Calculated properties

RhAu7 (space group Fm-3m)
functional: r2SCAN
unscreened Drude plasma frequency ħω_p: 4.93 eV
lowest volume plasmon energy E_p: 21.10 eV
localised surface plasmon Q factor (−ε_1/ε_2) for 633 nm light: 1.0
solar absorptance α_s (opaque): 30 %
T_lum (film thickness 10 nm): 28 %
interband ε_2 averaged over 800–2500 nm: 52

U2Ru3Si5 (space group C2/c)
functional: r2SCAN
U-site μ_spin magnitude (incl. SOC): 1.92 μB

YNb2Pd9 (space group I4/mmm)
functional: r2SCAN
remark: metallic, and in good metals electrons carry most of the heat
bulk/shear modulus ratio: 2.39
v_l: 5.09 km/s
transverse sound velocity: 2.64 km/s
v_m: 2.95 km/s
Debye temperature: 349 K
κ_L,min: 0.91 W/(m K)

Ca2TiO4 (space group P21/c)
functional: r2SCAN
distance between the nearest titanium and oxygen atoms: 1.78 Å
distance between the nearest calcium and oxygen atoms: 2.26 Å

Ni2GeP (space group Pbcm)
functional: r2SCAN
volume: 13 Å3/atom

Ca2ZnAs2 (space group Ibam)
functional: r2SCAN
m_e*[010]: 0.31 mₑ
electron effective mass along [001]: 0.66 mₑ
electron m* (∥ a): 0.79 mₑ

YNbO4 (space group I41/amd)
functional: r2SCAN
conduction-band density-of-states effective mass: 1.1 mₑ
effective density of states at the conduction band edge at 300 K: 2.7e+19 cm^-3
energy separation between the two lowest conduction bands: 0.34 eV
hole effective mass m_p*: 3.0 mₑ
m_h* (DOS): 4.4 mₑ
effective valence band density of states (300 K): 2.3e+20 cm^-3

SiSe2 (space group Cmc21)
functional: r2SCAN+rVV10 shifted to the HSE06 gap
n_∞: 2.49
electronic dielectric constant: 6.18
index of refraction at 589 nm: 2.64
optical anisotropy Δn in the long-wavelength limit: 0.038
birefringence at a wavelength of 589 nm: 0.039
direct-transition absorption onset at α = 1 × 10⁴ cm⁻¹: 2.56 eV

Ir2SnGe (space group Pmmn)
functional: r2SCAN
electronic DOS at the Fermi energy: 0.29 per eV per atom

Mn2CoSn3 (space group Cmmm)
functional: r2SCAN
μ_Mn: 3.46 μB
μ_Co: 1.65 μB

Cs3Hg2Br7 (space group Cmmm)
functional: r2SCAN+rVV10 shifted to the HSE06 gap
refractive index n along [100] at λ = 589 nm: 2.33
refractive index at 589 nm for light polarized along b: 2.32
index of refraction along c at a wavelength of 589 nm: 2.46

InSn3 (space group P-6m2)
functional: r2SCAN
imaginary part of the interband dielectric function at 0.5 eV: 165
imaginary part of the interband dielectric function at 0.75 eV: 116
imaginary part of the interband dielectric function at 1 eV: 77
imaginary part of the interband dielectric function at 1.25 eV: 63
imaginary part of the interband dielectric function at 1.5 eV: 32
imaginary part of the interband dielectric function at 2 eV: 16